Computed values

When the (110) surface of zinc-blende HfC (space group F-43m) (3.5 Å film) is calculated with DFT (r2SCAN), the conduction band minimum below the vacuum level is 3.0 eV.